Calculated properties

At the r2SCAN+U, by a search for non-collinear orders level, SrCuO2 in P6/mmm shows a net moment with spins free to turn of 0.00 μB per formula unit.
According to r2SCAN, by a search for non-collinear orders, Ag3Fe3Sc2O3F12 in R32 has a net moment with spins free to turn of 0.00 μB per formula unit.
According to r2SCAN+U, by a search for non-collinear orders, CrWO4 in I41md has a net moment with spins free to turn of 4.00 μB per formula unit.
At the r2SCAN, by a search for non-collinear orders level, Fe2InIrO6 in P-3m1 shows a net moment with spins free to turn of 0.00 μB per formula unit.
At the r2SCAN+rVV10, by a search for non-collinear orders level, TiVTe2 in P6_3/mmc shows a net moment with spins free to turn of 0.00 μB per formula unit.
According to r2SCAN+U, by a search for non-collinear orders, CaCu3HfTc3O12 in P2_1/m has a net moment with spins free to turn of 1.99 μB per formula unit.
According to r2SCAN+U, by a search for non-collinear orders, Cu2FeSc2RhO7 in R3m has a net moment with spins free to turn of 0.00 μB per formula unit.
At the r2SCAN+U, by a search for non-collinear orders level, CaCu3SnTc3O12 in R-3 shows a net moment with spins free to turn of 1.85 μB per formula unit.